AlCu in Pm-3m / LAK / computed energy gap 0.00 eV; vs experiment: AlCu (body-centered orthorhombic): band gap 0 eV (metallic, no gap)
Nb2V2ZrN5 in Imm2 / r2SCAN+SOC / computed energy gap 0.00 eV
YGe2SbTe5 in P3m1, +0.75% isotropic strain within the (0001) plane / LDA / computed energy gap 0.48 eV
ordered ScTa0.5Nb0.5O4 in P2, -1.5% [001] uniaxial strain / r2SCANh / computed energy gap 5.08 eV